Within r2SCAN, an O atom (bonded to 1 In and 2 Ga; to 1 In, 2 Ga and 1 Zn without the defect; 2.89 Å from the defect) at an O vacancy (charge +2; the missing O was bonded to 2 Ga and 1 Zn; nearest metals Ga at 2.5 Å, Ga at 2.9 Å, Zn at 3.0 Å, Ga at 3.6 Å and In at 3.8 Å) in amorphous InGaZnO4 of low density (4.75 g/cm³) (remark: such values missed their lab check; a learned potential made the glass) is found to have a ¹⁷O C_Q of -3.78 MHz and a quadrupole asymmetry parameter η of 0.87.